Within r²SCAN on HSE06 geometries, a vanadium substitutional on Ti in rutile (O2Ti) (charge 0, spin 1/2, about C2v symmetry, nucleus: O with 3 Ti at 1.91 to 2.02 Å, 4.62 Å from the atom with the most spin, mean of 4 alike) (remark: its structure isn't quite that of the measured centre; in a test radical the isotropic part was over 25% off the all-electron value) is found to have an isotropic ¹⁷O hyperfine coupling a of -0.27 MHz and an axial ¹⁷O hyperfine coupling b (A∥ = a + 2b) of -0.21 MHz.
S-decorated O vacancy near the interface of amorphous HfO2 on amorphous In2O3 (0.0 Å from interface 1 on the amorphous HfO2 side) was studied in HSE06 (remark: one site in one model; the defect moves or rebonds away from this site; its depth differs with its charge), where its net spin moment (charge state +5) equals 1 μB, its length of the S atom's shortest bond, to O (charge state +5) equals 1.522 Å, its intrinsic atomic orbital (IAO) charge of the S atom (charge state +5) equals 1.26 e and its largest Hirshfeld spin of one atom, on S (charge state +5) equals 0.38 μB.
the gas-phase reaction of VOCl3 with (CH3)3CNH2 giving VO((CH3)3CNH)Cl2 and HCl was studied in r²SCAN-D4//ωB97X-D3(BJ) (remark: the same calculation in ωB97M-V missed its lab check on transition metals' reaction enthalpies), where its reaction enthalpy at 298 K equals 0.6 kJ/mol.
the reaction Hdmap* → dmap* + H* on Al/Cu-terminated θ-CuAl2(101) (Hdmap: 1-dimethylamino-2-propanol, dmap: 1-dimethylamino-2-propoxide) was studied in optB88-vdW//rev-vdW-DF2 (remark: the same calculation in rev-vdW-DF2 missed its lab check), where its activation barrier from the adsorbed reactant equals 0.34 eV and its energy of the transition state relative to the gas-phase reactant equals -1.19 eV.
The Ga(Zn)–Zn(Ga) center in GaInO4Zn (P2/m) (ordered-cation model, N↑ − N↓ equivalent to 1 μB at q = +1 and 0 μB at q = 0, q = +1 not in its lowest-energy configuration but a metastable one) was studied in HSE06 (remark: from an extrapolated curve; such values missed their lab check), where its relaxation energy (charge +1, from the geometry of charge 0) equals 0.71 eV and its Huang Rhys factor (charge +1, from the geometry of charge 0) equals 24.
A vanadium substitutional on Mo in AlMo3 (Pm-3n) (rich limits from the elemental reference phases or the onset of spontaneous vacancy formation, neglecting secondary compound phases) was studied in RPBE on r²SCAN geometries (remark: not checked against measurements), where its solution energy (Mo-rich, V from bulk V) equals -0.15 eV and its solution energy (Al-rich, V from bulk V) equals -0.46 eV.
interstitial H near the Si(001)/Al2O3 interface (0.0 Å into the amorphous Al2O3 from interface 2, the lower (001) face of Si against Al2O3, bonded to 1 Si at charge +1, bonded to 1 Si at charge -1) was studied in HISS (remark: one site in one model; its rebonding leaves an atom further out short of a bond; the same calculation in HSE06 missed its lab check), where its effective correlation energy U (charge 0) equals -1.50 eV.
Within HSE06 on r²SCAN geometries, interstitial aluminum at the 90° Shockley partial with an carbon core in CSi (F-43m) (Burgers vector 1/6⟨112⟩, line along ⟨110⟩, glide plane (111), core structure: glide set, with the double-period reconstruction, one defect per 12.3 Å of line) (remark: not checked against measurements) is found to have a most stable charge state (at the core, Fermi level at mid-gap) of 1 e, a most stable charge state (in the bulk, Fermi level at mid-gap) of 3 e, a transition level above the bulk valence band (+3/+1, at the core) of 0.75 eV and a transition level above the bulk valence band (+1/-1, at the core) of 2.06 eV.